First-principles data

1. diamond cubic silicon (Fd-3m), interstitial iron (Fe_i), charge +1, spin 3/2, about C3v symmetry, nucleus: Si with 4 Si at 2.35 to 2.39 Å and 1 Fe at 2.78 Å, 2.78 Å from the atom with the most spin, mean of 3 alike: hybrid DFT (HSE06) Voronoi spin population of the atom -0.018 electrons, s-projected spin magnetization within the atom's PAW sphere 0.001 electrons, net p-electron spin within the atom's projector augmented-wave sphere -0.010 electrons, N_d↑ − N_d↓ in the atom's PAW sphere 0.002 electrons